Calculated properties

With hybrid DFT (HSE06), we obtain for a Nb dopant on a Ti site (Nb_Ti) in TiSnO₄ (space group #8) (position 2a, x/a = 0.34, y/b = 0, z/c = 0.82) (remark: further charges may be stable) a (+1/0) thermodynamic transition level above the valence band edge of 3.06 eV and a (+1/0) thermodynamic transition level below the conduction band edge of 0.61 eV.

Calculations on K vacancy in K2(OH)Br (space group P21/m) (site 2e at 0.2 0.25 0.38) with hybrid DFT (HSE06) (remark: further charges may be stable) yield a (0/-1) thermodynamic transition level above the valence band edge of 0.83 eV and a (0/-1) thermodynamic transition level below the conduction band edge of 4.34 eV.